First-principles data

Compound; Space group; Case; Method; Remark; Result
Ru at the Σ7 (321)[-111] symmetric tilt grain boundary in fcc Rh; -; substituting for Rh, 1.23 solute atoms per nm²; r2SCAN meta-GGA; -; "nearest-neighbor Ru-Rh distance (shortest) 2.46 Å; Q_Bader of solute Ru 0.24 e; additional expansion perpendicular to the boundary plane vs. the clean boundary 0.00 Å"
stack of ZrO₂ (monoclinic, (010) orientation) between TiN(001) electrodes with its oxygen content raised by 5.5 atoms/nm²; -; "Ti atom (bonded to 5 N at 1.93 to 2.16 Å and 1 F at 2.45 Å; bonded to the added F; 2.2 Å into the electrode from the electrode's outer plane) at interstitial F (2.4 Å into the electrode from the electrode's outer plane) in a stack"; r2SCAN ΔSCF; "atoms' shifts narrowly missed their lab check; one small model of the interface; includes a wider rearrangement of the stack; atoms move off their sites"; "Ti 2p3/2 core-electron binding energy (CEBE) from the Fermi level, with one-line calibration to experiment 455.09 eV; Ti 2p core-level shift relative to the mean binding energy inside the defect-free electrode 0.04 eV"
Pt; Fm-3m; solute Fe on the (111) surface, unreconstructed, with the B step (close-packed, with a triangular microfacet), on the vicinal (332) surface with terraces 12.8 Å wide, one Fe per 8.3 Å of step; GGA-PBEsol; the same calculation in r2SCAN+rVV10 missed its lab check; "step-edge binding energy Eb (most favourable terrace site to most favourable step site, positive for attraction to the step) 0.06 eV; change in step energy per unit length on moving Fe from the terrace to the step -7 meV/Å; log10 of the step-to-terrace site occupancy ratio (most stable site of each, dilute Boltzmann estimate at 25 °C) 1.0; log10 of the step-to-terrace site occupancy ratio (most stable site of each, dilute Boltzmann estimate at 200 °C) 0.6; log10 of the step-to-terrace site occupancy ratio (most stable site of each, dilute Boltzmann estimate at 400 °C) 0.4"
Heusler Ni2HfAl; Fm-3m; -; PBEsol + Boltzmann transport; the same calculation in r2SCAN missed its lab check; "phonon-limited electrical resistivity at 295 K 35.7 micro-ohm cm; phonon-limited electrical resistivity at 373 K 45.3 micro-ohm cm"
interstitial H near the interface of HfSiO4 on Si(001); -; 0.2 Å into the amorphous HfSiO4 from interface 1, the upper (001) face of Si against HfSiO4, bonded to 1 Si at charge +1, bonded to 1 Si at charge -1; r2SCAN meta-GGA; "one site in one model; one charge is only metastable; not converged with the cell's size; its depth differs with its charge; the same calculation in HSE06 missed its lab check"; E(+1/-1) − EV, with EV of Si 0.96 eV
amorphous In-Ga-Zn oxide (In:Ga:Zn = 2:1:3); -; "O atom (bonded to 2 Ga and 2 Zn; 3.06 Å from the defect) at interstitial H (charge -1; as H on metal; nearest metals Ga at 1.6 Å, In at 1.9 Å, Zn at 2.7 Å, Zn at 3.0 Å and Ga at 3.2 Å)"; r2SCAN meta-GGA; "not checked against measurements; a learned potential made the glass; usually not the lowest form at this charge; without the cell's charged background, about 0.2 eV higher per unit of positive charge; with the core hole its sign may differ"; "initial-state O 1s core-level binding energy shift relative to the O average in the defect-free film -0.58 eV; initial-state contribution to the O 1s binding energy shift, referenced to the same atom with no defect present -0.06 eV"
Ti substituting for W at the coincidence interface of tetragonal WSi2(110) with Ta-terminated WC-type TaN(0001); -; one solute atom per 0.71 nm², matched at 4:9 surface cells, rotated by 0.2°, TaN strained by 3.1% and 2.3%; GGA-PBEsol; "the same calculation in r2SCAN missed its lab check; an idealized interface, with no sites tried inside the TaN; the conductor would break within itself first"; free-surface minus interface segregation energy per solute atom (Rice-Wang, negative = embrittling), with the solute on the TaN fracture surface 1.69 eV
an extra Cl atom in amorphous Al60Ti40; -; in one cell, at the highest saddle of the easiest endless path, with nearby atoms Ti 2.29, Ti 2.30, Ti 2.32, Al 2.39, Al 2.40 Å away; r2SCAN meta-GGA; "a learned potential made the glass; no mode is imaginary here, as the unstable one also moves the host"; "vibration frequency of the softest of the three chlorine modes in a static host 208 cm⁻¹; intermediate of the three vibrational eigenfrequencies of the Cl atom in a static host 289 cm⁻¹; Cl vib. freq. (highest of 3, fixed host) 386 cm⁻¹"
amorphous phase of In-Ga-Zn-O with 2:3:1 cation stoichiometry; -; "O atom (neighbours Ga at 1.83 Å (which has 4 O), In at 2.12 Å (4 O), In at 2.13 Å (4 O); 2.69 Å from the defect) at an O vacancy (charge 0; the missing O was bonded to 3 In; nearest metals In at 1.4 Å, In at 2.1 Å, In at 2.2 Å, Ga at 3.1 Å and Zn at 3.3 Å), smeared by 1 eV, energy axis anchored to the peak position measured for ZnO"; r2SCAN with half a core hole; "such values missed their lab check; a learned potential made the glass"; "O K-edge absorption onset at a cross section of 0.25 Mb 531.01 eV; spectral centroid Ec of the oxygen K-edge absorption in the range 528 to 548 eV 538.51 eV; oxygen K-edge absorption peak energy (1st of 2 peaks) 531.8 eV; energy of the 2nd of 2 peaks in the O K-edge XANES 536.3 eV"
non-crystalline InGaZnO₄ with 6.9 surface OH per nm²; -; "reaction O-Hf(NEtMe)3* + H2O → O-Hf(NEtMe)2(OH)* + HNEtMe (co-reactant's ligand exchange; following O-H* + Hf(NEtMe)4 → O-Hf(NEtMe)3* + HNEtMe; the grafted Hf is bonded to two O of the surface), periodic surface cell, 1.16 nm²"; rev-vdW-DF2//r2SCAN+rVV10; "r2SCAN+rVV10 missed its lab check on barriers; one patch of a glass that a learned potential made; the reference surface relaxed to a lower form"; "transition-state energy relative to the adsorbed state 0.56 eV; ETS relative to separated reactants -0.29 eV; Ea,rev (from adsorbed products) 0.87 eV; maximum uphill energy along the full pathway through desorption, from any state to any later one 0.86 eV"
bilayer of MoSSe (S-Mo-Se from the bottom) on MoSSe (Se-Mo-S from the bottom) with its upper layer shifted 1/6 of the cell's long diagonal from AbA AbA stacking; -; under a vertical pressure of 2 GPa, sites lettered from the bottom, anions in capitals, AbA BcB is at 1/3; r2SCAN+rVV10; not checked against measurements; "H − H(AbA BcB) 86.93 meV per unit cell; interlayer spacing d (between the facing atomic planes) 3.195 Å; ΔV (top vacuum − bottom vacuum) -17.9 mV"
Sn interstitial in a-Ni₆₀Nb₄₀; -; largest interstitial voids as initial sites, relaxed, arithmetic mean over sites; RPBE on r2SCAN geometries; "not checked against measurements; a learned potential made the glass"; incorporation energy with respect to bulk Sn 0.51 eV